rhombohedral Ga1 In1 S1 Se1 [R3m, no. 160], point defect Co_In (next to 1 Ga and 3 S), 25% Co-doped | r2SCAN+D3(BJ) (remark: doubtful: the moment doesn't fit the electron count, so bands are partly filled on this k-mesh) | net spin moment of the cell: 1.75 μB | largest spin moment on one atom: 1.597 μB
triclinic Hg1 S2 Sn1 [P-1, no. 2] | DFT-LDA | density of states within about 0.2 eV of the Fermi level: 0.379 states/eV per atom
tetragonal Cd1 Fr1 P1 [P4/nmm, no. 129], (100) face, d_slab = 11.2 Å | mBEEF | electron affinity: 2.60 eV
rhombohedral BiAlO3 [R3c, no. 161], point defect Ca_Bi, 1 in every 8 substituted | r²SCAN | substitution energy: -3.07 eV
rhombohedral As2 Be25 Te27 [R3m, no. 160], dopants on mutually distant sites | r²SCAN (remark: doubtful: the cell, or its vacuum, may be too small for this result) | interaction energy of the pair (negative for attraction): -0.269 eV
orthorhombic Al2 Ni1 [Immm, no. 71], (100) face, d_slab = 6.2 Å | r²SCAN (remark: doubtful: it includes the strain energy of another functional's geometry) | surface energy: 1.67 J/m2
ScPd7Ge2 [I4/mmm] | r2SCAN+SOC | density of states within about 0.2 eV of the Fermi level: 0.317 states/eV per atom
orthorhombic Al5 As1 Se3 Te1 [Imm2, no. 44] | r²SCAN | bulk modulus: 57 GPa
orthorhombic Cu4 Hg1 Se4 Sn2 Te4 Zn1 [Amm2, no. 38] | DFT-LDA | density of states within about 0.4 eV of the Fermi level: 0.219 states/eV per atom
rhombohedral La2 Mg1 Mn1 O6 [R-3, no. 148], point defect Ca_Mg, 1 in every 4 substituted | r²SCAN | net spin moment of the cell: 12 μB | largest spin moment on one atom: 2.594 μB
tetragonal Ag2 Au1 In1 [I4/mmm, no. 139] | HSE (remark: doubtful: it includes the strain energy of another functional's geometry) | energy of formation: -0.13 eV/atom
tetragonal Li3 P1 S4 [I-42m, no. 121] | MACE-MPA-0 (machine-learned potential) | volume: 19.7 Å³/atom
Ti2Ni2InSb [I-42d] | HSE | energy of formation: -0.56 eV/atom
orthorhombic Ge6 V2 W1 [C222, no. 21] | r²SCAN | density: 9.087 g/cm³ | mean distance to the nearest neighbour: 2.581 Å | lattice constant a: 4.810 Å | lattice constant b: 8.323 Å | lattice constant c: 6.587 Å | mean distance from Ge to its 10 nearest neighbours: 2.704 Å
rhombohedral Au1 Ba2 Br1 O2 [R-3m, no. 166] | r²SCAN | lattice constant a: 4.340 Å | lattice constant c: 29.91 Å
ZnSiO3 [R3c] | HSE06+BSE | refractive index at 589 nm with excitons: 1.885; vs experiment: ZnSiO3 (amorphous): refractive index = 1.65 (at 589 nm)